Crystal & Case & Functional & Remark & Result \\
\hline
isolated system of one neutral copper atom and one neutral tin atom & lowest electronic state found, relative to the separate atoms & scalar-relativistic MP2 & not checked against measurements & interaction energy at a separation of 0.8 Å 411.1 eV; interaction energy at a separation of 0.9 Å 259.3 eV; interaction energy at a separation of 1 Å 162.5 eV; interaction energy at a separation of 1.1 Å 100.0 eV; interaction energy at a separation of 1.2 Å 61.74 eV; interaction energy at a separation of 1.3 Å 38.28 eV \\
an isolated pair of neutral Pt and Au atoms & lowest electronic state found, relative to the separate atoms & scalar-relativistic ωB97M-V & not checked against measurements & interaction energy at a separation of 1 Å 344.6 eV; interaction energy at a separation of 1.1 Å 217.4 eV \\